DFT results

crystal  symmetry  case  theory  result  lab value
Ga2SiTe5  C2/m, no. 12  -  r2SCAN+rVV10  ρ_calc 5.09 g/cm3; energy relative to competing phases 65 meV atom⁻¹; cohesive energy 3.13 eV per atom  -
WTiLa2S6  P21, no. 4  -  r2SCAN+rVV10  ρ_calc 5.87 g/cm3; energy relative to competing phases 108 meV atom⁻¹; cohesive energy 5.81 eV per atom  -
MoW2N5  Cm, no. 8  -  DFT (r2SCAN)  ρ_calc 10.78 g/cm3  -
RhVS4  P21/c  -  r2SCAN+rVV10  ρ_calc 4.65 g/cm3; energy relative to competing phases 85 meV atom⁻¹; cohesive energy 4.60 eV per atom; total DOS at the Fermi energy 0.24 per eV per atom  -
Ca3LaGaSb4  P21/m  -  DFT (r2SCAN)  ρ_calc 4.86 g/cm3; energy relative to competing phases 34 meV atom⁻¹; cohesive energy 3.66 eV per atom  -
PtYGe  Pmmn, no. 59  -  DFT (r2SCAN)  ρ_calc 10.18 g/cm3; energy relative to competing phases -87 meV atom⁻¹; cohesive energy 5.80 eV per atom; total DOS at the Fermi energy 0.28 per eV per atom  -
HfGeF8  Pbcm, no. 57  -  r2SCAN+rVV10  ρ_calc 5.76 g/cm3; energy relative to competing phases 36 meV atom⁻¹; cohesive energy 5.10 eV per atom  -
Si2B11P  Cm, no. 8  -  DFT (r2SCAN)  ρ_calc 2.55 g/cm3; energy relative to competing phases 4 meV atom⁻¹; cohesive energy 5.95 eV per atom  -
InY2Li3F12  I41/a, no. 88  -  DFT (r2SCAN)  ρ_calc 4.31 g/cm3; energy relative to competing phases 2 meV atom⁻¹; cohesive energy 5.13 eV per atom  -
BiSn2F  P1, no. 1  -  r2SCAN+rVV10  ρ_calc 6.85 g/cm3; energy relative to competing phases 18 meV atom⁻¹; cohesive energy 3.49 eV per atom; total DOS at the Fermi energy 0.03 per eV per atom  -
Be3SiB2  P42/nmc, no. 137  -  DFT (r2SCAN)  ρ_calc 2.48 g/cm3; energy relative to competing phases 12 meV atom⁻¹; cohesive energy 4.79 eV per atom  -
TiBaAs2  R-3m, no. 166  -  DFT (r2SCAN)  ρ_calc 5.59 g/cm3; energy relative to competing phases 127 meV atom⁻¹; cohesive energy 4.19 eV per atom; total DOS at the Fermi energy 0.21 per eV per atom  -
Sn2ZnSiO5  P21/c, no. 14  -  r2SCAN+rVV10  ρ_calc 4.66 g/cm3; energy relative to competing phases 85 meV atom⁻¹; cohesive energy 5.04 eV per atom  -
La2Te3  I-42d, no. 122  spin polarisation off  r2SCAN+rVV10  ρ_calc 6.50 g/cm3; cohesive energy 5.07 eV per atom  La2Te3 (I-43d): cohesive energy = 4.76 eV per atom (heats of formation); La2Te3 (Th3P4-defect structure, I-43d): density = 6.6 g/cm³
Ti2S  Pnnm, no. 58  -  DFT (r2SCAN)  ρ_calc 4.84 g/cm3; energy relative to competing phases -46 meV atom⁻¹; cohesive energy 5.32 eV per atom; total DOS at the Fermi energy 0.62 per eV per atom  density = 4.8 g/cm³
SnCa2S4  P2/m, no. 10  -  r2SCAN+rVV10  ρ_calc 3.45 g/cm3; energy relative to competing phases 156 meV atom⁻¹; cohesive energy 4.37 eV per atom; total DOS at the Fermi energy 0.06 per eV per atom  SnCa2S4 (orthorhombic, Pnma): density = 2.9256 g/cm³ (calculated from X-ray cell)
Al2MoTi3  Cmmm, no. 65  -  DFT (r2SCAN)  ρ_calc 5.09 g/cm3; cohesive energy 4.89 eV per atom; total DOS at the Fermi energy 0.274 per eV per atom  -
GaCu2Ba3  P-3m1, no. 164  -  DFT (r2SCAN)  ρ_calc 4.48 g/cm3; energy relative to competing phases 11 meV atom⁻¹; cohesive energy 2.97 eV per atom; total DOS at the Fermi energy 0.68 per eV per atom  -
tetragonal spinel Cu2GeO4  -  -  r2SCAN+U  ρ_calc 5.88 g/cm3  -
TaSr4P  P21/m, no. 11  -  DFT (r2SCAN)  ρ_calc 3.75 g/cm3; energy relative to competing phases 66 meV atom⁻¹; cohesive energy 3.55 eV per atom; total DOS at the Fermi energy 0.37 per eV per atom  -
ZrSi2N4  P6122, no. 178  -  DFT (r2SCAN)  ρ_calc 4.25 g/cm3; energy relative to competing phases 185 meV atom⁻¹; cohesive energy 6.15 eV per atom  -
TiRuO4  I41md  -  DFT (r2SCAN)  ρ_calc 5.59 g/cm3; cohesive energy 5.94 eV per atom; total DOS at the Fermi energy 0.083 per eV per atom  -
antiperovskite PdFe3N  -  -  DFT (r2SCAN)  ρ_calc 8.41 g/cm3; energy relative to competing phases -31 meV atom⁻¹; cohesive energy 4.73 eV per atom; total DOS at the Fermi energy 0.66 per eV per atom  -
CuTe  P4/nmm  no spin  r2SCAN+rVV10  ρ_calc 7.00 g/cm3; cohesive energy 3.39 eV per atom; total DOS at the Fermi energy 0.506 per eV per atom  CuTe (Pmmn): cohesive energy = 578 kJ/mol (heats of formation); CuTe (orthorhombic, Pmmn): density = 7.09 g/cm³ (298 K)
SnSF2  P1  -  r2SCAN+rVV10  ρ_calc 3.94 g/cm3; energy relative to competing phases 70 meV atom⁻¹; cohesive energy 3.91 eV per atom  -
Ga2OC2N4  Cmc21, no. 36  -  r2SCAN+rVV10  ρ_calc 2.68 g/cm3; energy relative to competing phases 243 meV atom⁻¹; cohesive energy 5.21 eV per atom  -
VMnMg2O4  Pmma, no. 51  -  r2SCAN+U  ρ_calc 4.57 g/cm3  -
VRhBi  F-43m  -  r2SCAN+rVV10  ρ_calc 10.17 g/cm3; energy relative to competing phases 195 meV atom⁻¹; cohesive energy 4.55 eV per atom; total DOS at the Fermi energy 0.57 per eV per atom  -
PbF2  P-62m, no. 189  -  DFT (r2SCAN)  ρ_calc 8.75 g/cm3; energy relative to competing phases 19 meV atom⁻¹; cohesive energy 4.06 eV per atom  PbF2 (phase not stated): density = 8.44 g/cm³ (298 K), cohesive energy = 3.51 eV per atom (heats of formation)
Ti6ThN2  P21212, no. 18  -  DFT (r2SCAN)  ρ_calc 6.47 g/cm3; energy relative to competing phases 24 meV atom⁻¹; cohesive energy 5.79 eV per atom; total DOS at the Fermi energy 0.63 per eV per atom  -
Sn2Au2ThCa  P-4m2, no. 115  -  DFT (r2SCAN)  ρ_calc 9.38 g/cm3; energy relative to competing phases -13 meV atom⁻¹; cohesive energy 4.36 eV per atom  -
VO2(M1)  P21/c  no spin  r2SCAN+U+rVV10  ρ_calc 4.77 g/cm3  VO2 (monoclinic, P21/c): density = 4.65 g/cm³ (X-ray density)